The band of the O-H stretch of hydrogen-bonded OH bonded to Si (the lower in wavenumber of 2 such; one mode per cell) at the reacting site before the step O-H* + SiMe3(NMe2) → O-SiMe2(NMe2)* + CH4 on a-SiO$_2$ terminated by OH at an areal density of 4.1 nm⁻² (1.5 nm² cell) was studied in rev-vdW-DF2 (remark: one small patch, and a learned potential made the glass), where its mean bond length ⟨r⟩ of the stretching bonds equals 0.992 Å.

Within HSE06 on r2SCAN geometries, an O atom (neighbours Ga at 1.83 Å (which has 4 O), Zn at 1.97 Å (3 O), In at 2.12 Å (5 O); H at 2.08 Å; 2.08 Å from the defect) at an O vacancy holding two H (charge +1; as two H on metals; the missing O was bonded to 1 In, 1 Ga and 2 Zn; nearest metals Ga at 1.7 Å, Zn at 1.9 Å, Zn at 2.3 Å, In at 2.8 Å and Zn at 3.5 Å) in amorphous multicomponent oxide with In, Ga and Zn cations in a mole ratio of 1:3:2 (remark: a learned potential made the glass; this form is never the stable one in HSE06) is found to have a s-orbital spin population in the atom's PAW sphere of 0.013 electrons and a l = 1 projected spin population in the atom's PAW augmentation sphere of 0.167 electrons.

Within a collision-limit estimate on CCSD(T)//PBE0-D3(BJ), the gas-phase reaction GaMe2I → GaMeI + Me (remark: not checked against measurements) is found to have a log10 of an upper bound on the high-pressure rate constant in s⁻¹ at 200 °C of -15.8, a log10 of an upper bound on the high-pressure rate constant in s⁻¹ at 300 °C of -9.9 and a log10 of an upper bound on the high-pressure rate constant in s⁻¹ at 400 °C of -5.7.

Pd (single atom) / pristine free-standing graphene was studied in HSE06+rVV10 on r2SCAN+rVV10 geometries (remark: the same calculation in r2SCAN+rVV10 missed its lab check), where its E$_b$ at the lowest-energy site, relative to the free atom (positive = bound) equals 1.19 eV and its E$_{TS}$ (through-sheet penetration, free atom = 0) equals 10.14 eV.